First-principles data

1. reactant complex of the gas-phase abstraction Rh(C2H4)2(acac) + Cl → Rh(CH3C(O)CHC(CH2)O)(C2H4)2 + HCl, doublet; acac: acetylacetonate: ωB97M-V//ωB97X-D3(BJ) (remark: not checked against measurements) ΔH_298 with respect to the isolated reactants -177.8 kJ/mol
2. exit-channel complex of the gas-phase GaF$_{3}$ + Si$_{2}$Cl$_{6}$ → Ga(SiCl$_{3}$)F$_{2}$ + SiCl$_{3}$F silylation, in the singlet electronic state: PW6B95-D3(BJ)//ωB97X-D3(BJ) (remark: not checked against measurements) ΔH_298 with respect to the isolated reactants -130.8 kJ/mol
3. entrance complex for the Pt(CH$_{2}$)(CH$_{3}$)(CO)$_{2}$ + OH abstraction channel of the gas-phase O + Pt(CH$_{3}$)$_{2}$(CO)$_{2}$ reaction, spin multiplicity 3: PW6B95-D3(BJ)//ωB97X-D3(BJ) (remark: not checked against measurements) ΔH_298 with respect to the isolated reactants -43.8 kJ/mol
4. intermediate in the gas-phase formation of InF$_{2}$I and SiH$_{2}$FI from InF$_{3}$ and SiH$_{2}$I$_{2}$ via ligand exchange, 2S+1 = 1, bonds present: old and new, off-path structure: PBE0-D3(BJ)//ωB97X-D3(BJ) (remark: not checked against measurements) ΔH_298 with respect to the isolated reactants -73.1 kJ/mol
5. pre-reactive complex for gas-phase ligand exchange between Nb(CH$_{3}$)$_{3}$F$_{2}$ and Al(CH$_{3}$)$_{3}$ to form Nb(CH$_{3}$)$_{4}$F and Al(CH$_{3}$)$_{2}$F, in the singlet electronic state: ωB97M-V//ωB97X-D3(BJ) (remark: not checked against measurements) ΔH_298 with respect to the isolated reactants -60.5 kJ/mol
6. the product complex of the gas-phase ligand exchange Ta(CH3)2Cl3 + Al(CH3)3 → Ta(CH3)3Cl2 + Al(CH3)2Cl, singlet: PBE0-D3(BJ)//ωB97X-D3(BJ) (remark: not checked against measurements) ΔH_298 with respect to the isolated reactants -70.2 kJ/mol
7. the product complex of the gas-phase protolysis Rh(EtCp)(CO)2 + PH3 → Rh(PH2)(CO)2 + EtCpH, singlet; EtCpH: 1-ethylcyclopentadiene: ωB97M-V//ωB97X-D3(BJ) (remark: not checked against measurements) ΔH_298 with respect to the isolated reactants 42.3 kJ/mol
8. the product complex of the gas-phase ligand exchange Pt(CH2CHCH2)2 + GeH4 → PtH(CH2CHCH2) + GeH3CH2CHCH2, singlet: PW6B95-D3(BJ)//ωB97X-D3(BJ) (remark: not checked against measurements) ΔH_298 with respect to the isolated reactants -29.9 kJ/mol
9. post-reactive complex for In(C$_{2}$H$_{5}$)F$_{2}$ + Zn(C$_{2}$H$_{5}$)$_{2}$ → In(C$_{2}$H$_{5}$)$_{2}$F + Zn(C$_{2}$H$_{5}$)F (ligand exchange, gas phase), in the singlet electronic state: PW6B95-D3(BJ)//ωB97X-D3(BJ) (remark: not checked against measurements) ΔH_298 with respect to the isolated reactants -196.3 kJ/mol
10. product complex of the gas-phase ligand exchange PtH(CH3)(cod) + BH3 → PtH2(cod) + BH2CH3, singlet; cod: 1,5-cyclooctadiene: PBE0-D3(BJ)//ωB97X-D3(BJ) (remark: not checked against measurements) ΔH_298 with respect to the isolated reactants -161.2 kJ/mol
11. the reactant complex of the gas-phase protolysis NbI5 + (CH3)2NNH2 → Nb(CH3N(CH3)NH)I4 + HI, singlet: r²SCAN-D4//ωB97X-D3(BJ) (remark: not checked against measurements) ΔH_298 with respect to the isolated reactants -70.2 kJ/mol
12. precursor complex in the gas-phase ligand metathesis of VCl$_{4}$ with SiH$_{3}$N(CH$_{3}$)$_{2}$ yielding V(N(CH$_{3}$)$_{2}$)Cl$_{3}$ and SiH$_{3}$Cl, total electron spin 1/2: ωB97M-V//ωB97X-D3(BJ) (remark: not checked against measurements) ΔH_298 with respect to the isolated reactants -49.4 kJ/mol